Zr3Al3N (Fd-3m), temperature: 300, mass of: Zr, mass: 178.5 by Boltzmann equation in the hybrid HSE06, with Zr's mass set to 178.5 => mean relative phonon linewidth at room temperature (BTE, HSE06, one element's mass changed) 0.62 %, proportion of lattice thermal conductivity due to interband phonon tunnelling at room temperature (Boltzmann transport, HSE06, modified mass for one element) 3.07 %, proportion of heat-carrying phonon scattering due to 4-phonon interactions at room temperature (Peierls-Boltzmann equation, HSE06 hybrid functional, one element assigned a different mass) 2.5 %, MFP above which phonons carry half of the heat at room temperature (HSE06 Boltzmann transport, mass of one element altered) 66.5 nm
CdTi2O5 (Cmcm), temperature: 300, mass of: Cd, mass: 24.3 by Boltzmann equation in the hybrid HSE06, with Cd's mass set to 24.3 => mean relative phonon linewidth at room temperature (BTE, HSE06, one element's mass changed) 8.80 %
AgHf4N3 (R-3m), temperature: 300, mass of: N, mass: 56.0 by Boltzmann equation in the hybrid HSE06, with N's mass set to 56 => mean relative phonon linewidth at room temperature (BTE, HSE06, one element's mass changed) 1.80 %, proportion of lattice thermal conductivity due to interband phonon tunnelling at room temperature (Boltzmann transport, HSE06, modified mass for one element) 2.25 %, proportion of heat-carrying phonon scattering due to 4-phonon interactions at room temperature (Peierls-Boltzmann equation, HSE06 hybrid functional, one element assigned a different mass) 12.7 %, MFP above which phonons carry half of the heat at room temperature (HSE06 Boltzmann transport, mass of one element altered) 15.1 nm
LaGdO2 (R-3m), temperature: 300, mass of: O, mass: 48.0 by Boltzmann equation in the hybrid HSE06, with O's mass set to 48 => mean relative phonon linewidth at room temperature (BTE, HSE06, one element's mass changed) 0.65 %, proportion of lattice thermal conductivity due to interband phonon tunnelling at room temperature (Boltzmann transport, HSE06, modified mass for one element) 0.46 %, proportion of heat-carrying phonon scattering due to 4-phonon interactions at room temperature (Peierls-Boltzmann equation, HSE06 hybrid functional, one element assigned a different mass) 6.5 %, MFP above which phonons carry half of the heat at room temperature (HSE06 Boltzmann transport, mass of one element altered) 32.1 nm
Ag2CuCoO4 (P2/m), temperature: 300, mass of: Cu, mass: 197.0 by Boltzmann equation in the hybrid HSE06, with Cu's mass set to 197 => mean relative phonon linewidth at room temperature (BTE, HSE06, one element's mass changed) 0.65 %, proportion of lattice thermal conductivity due to interband phonon tunnelling at room temperature (Boltzmann transport, HSE06, modified mass for one element) 0.44 %, proportion of heat-carrying phonon scattering due to 4-phonon interactions at room temperature (Peierls-Boltzmann equation, HSE06 hybrid functional, one element assigned a different mass) 14.6 %, MFP above which phonons carry half of the heat at room temperature (HSE06 Boltzmann transport, mass of one element altered) 96.8 nm
MgFeCrO4 (Imma), temperature: 300, mass of: Fe, mass: 300.0 by Boltzmann equation in the hybrid HSE06, with Fe's mass set to 300 => mean relative phonon linewidth at room temperature (BTE, HSE06, one element's mass changed) 1.15 %, proportion of lattice thermal conductivity due to interband phonon tunnelling at room temperature (Boltzmann transport, HSE06, modified mass for one element) 1.63 %, proportion of heat-carrying phonon scattering due to 4-phonon interactions at room temperature (Peierls-Boltzmann equation, HSE06 hybrid functional, one element assigned a different mass) 5.2 %, MFP above which phonons carry half of the heat at room temperature (HSE06 Boltzmann transport, mass of one element altered) 255.5 nm
CuSc5Se4 (I4/m), temperature: 300, grain: 20, mass of: Cu, mass: 197.0 by Boltzmann equation in the hybrid HSE06, with Cu's mass set to 197 => mean relative phonon linewidth at room temperature (BTE, HSE06, one element's mass changed) 0.82 %, proportion of lattice thermal conductivity due to interband phonon tunnelling at room temperature (Boltzmann transport, HSE06, modified mass for one element) 2.35 %, proportion of heat-carrying phonon scattering due to 4-phonon interactions at room temperature (Peierls-Boltzmann equation, HSE06 hybrid functional, one element assigned a different mass) 8.5 %, MFP above which phonons carry half of the heat at room temperature (HSE06 Boltzmann transport, mass of one element altered) 25.2 nm
Mg2InN (P6_3/mmc), temperature: 300, mass of: In, mass: 300.0 by Boltzmann equation in the hybrid HSE06, with In's mass set to 300 => mean relative phonon linewidth at room temperature (BTE, HSE06, one element's mass changed) 3.47 %, proportion of lattice thermal conductivity due to interband phonon tunnelling at room temperature (Boltzmann transport, HSE06, modified mass for one element) 1.01 %, proportion of heat-carrying phonon scattering due to 4-phonon interactions at room temperature (Peierls-Boltzmann equation, HSE06 hybrid functional, one element assigned a different mass) 11.5 %, MFP above which phonons carry half of the heat at room temperature (HSE06 Boltzmann transport, mass of one element altered) 12.9 nm
Ag3Sn2Ge3P6 (I-43m), temperature: 300, mass of: Ag, mass: 300.0 by Boltzmann equation in the hybrid HSE06, with Ag's mass set to 300 => mean relative phonon linewidth at room temperature (BTE, HSE06, one element's mass changed) 2.65 %, proportion of heat-carrying phonon scattering due to 4-phonon interactions at room temperature (Peierls-Boltzmann equation, HSE06 hybrid functional, one element assigned a different mass) 16.8 %
HfV2O6 (Pbcn), temperature: 300, mass of: Hf, mass: 50.9 by Boltzmann equation in the hybrid HSE06, with Hf's mass set to 50.9 => mean relative phonon linewidth at room temperature (BTE, HSE06, one element's mass changed) 2.04 %, proportion of lattice thermal conductivity due to interband phonon tunnelling at room temperature (Boltzmann transport, HSE06, modified mass for one element) 20.76 %, proportion of heat-carrying phonon scattering due to 4-phonon interactions at room temperature (Peierls-Boltzmann equation, HSE06 hybrid functional, one element assigned a different mass) 4.7 %, MFP above which phonons carry half of the heat at room temperature (HSE06 Boltzmann transport, mass of one element altered) 10.4 nm
BaY2NiO5 (Immm), temperature: 300, mass of: Ba, mass: 24.0 by Boltzmann equation in the hybrid HSE06, with Ba's mass set to 24 => mean relative phonon linewidth at room temperature (BTE, HSE06, one element's mass changed) 5.71 %, proportion of lattice thermal conductivity due to interband phonon tunnelling at room temperature (Boltzmann transport, HSE06, modified mass for one element) 18.70 %, proportion of heat-carrying phonon scattering due to 4-phonon interactions at room temperature (Peierls-Boltzmann equation, HSE06 hybrid functional, one element assigned a different mass) 13.2 %, MFP above which phonons carry half of the heat at room temperature (HSE06 Boltzmann transport, mass of one element altered) 10.0 nm
double perovskite Ba2MnMoO6 (Fm-3m), temperature: 300, mass of: Mo, mass: 127.6 by Boltzmann equation in the hybrid HSE06, with Mo's mass set to 127.6 => mean relative phonon linewidth at room temperature (BTE, HSE06, one element's mass changed) 3.10 %, proportion of heat-carrying phonon scattering due to 4-phonon interactions at room temperature (Peierls-Boltzmann equation, HSE06 hybrid functional, one element assigned a different mass) 14.5 %, MFP above which phonons carry half of the heat at room temperature (HSE06 Boltzmann transport, mass of one element altered) 7.7 nm
Bi2NiO6 (P42/mnm), temperature: 300, mass of: Bi, mass: 96.0 by Boltzmann equation in the hybrid HSE06, with Bi's mass set to 96 => mean relative phonon linewidth at room temperature (BTE, HSE06, one element's mass changed) 1.18 %, proportion of lattice thermal conductivity due to interband phonon tunnelling at room temperature (Boltzmann transport, HSE06, modified mass for one element) 2.72 %, proportion of heat-carrying phonon scattering due to 4-phonon interactions at room temperature (Peierls-Boltzmann equation, HSE06 hybrid functional, one element assigned a different mass) 7.4 %, MFP above which phonons carry half of the heat at room temperature (HSE06 Boltzmann transport, mass of one element altered) 50.2 nm
V8O (P42/mnm), temperature: 300, mass of: O, mass: 100.0 by Boltzmann equation in the hybrid HSE06, with O's mass set to 100 => mean relative phonon linewidth at room temperature (BTE, HSE06, one element's mass changed) 0.36 %, proportion of lattice thermal conductivity due to interband phonon tunnelling at room temperature (Boltzmann transport, HSE06, modified mass for one element) 2.40 %, proportion of heat-carrying phonon scattering due to 4-phonon interactions at room temperature (Peierls-Boltzmann equation, HSE06 hybrid functional, one element assigned a different mass) 5.0 %, MFP above which phonons carry half of the heat at room temperature (HSE06 Boltzmann transport, mass of one element altered) 29.8 nm
Na2ZrTe3 (C2/m), temperature: 300, mass of: Na, mass: 1.0 by Boltzmann equation in the hybrid HSE06, with Na's mass set to 1 => mean relative phonon linewidth at room temperature (BTE, HSE06, one element's mass changed) 12.81 %
Ca2MnSnO6 (P2_1/c), temperature: 300, mass of: Sn, mass: 47.9 by Boltzmann equation in the hybrid HSE06, with Sn's mass set to 47.9 => mean relative phonon linewidth at room temperature (BTE, HSE06, one element's mass changed) 1.68 %, proportion of lattice thermal conductivity due to interband phonon tunnelling at room temperature (Boltzmann transport, HSE06, modified mass for one element) 9.39 %, proportion of heat-carrying phonon scattering due to 4-phonon interactions at room temperature (Peierls-Boltzmann equation, HSE06 hybrid functional, one element assigned a different mass) 9.9 %, MFP above which phonons carry half of the heat at room temperature (HSE06 Boltzmann transport, mass of one element altered) 32.8 nm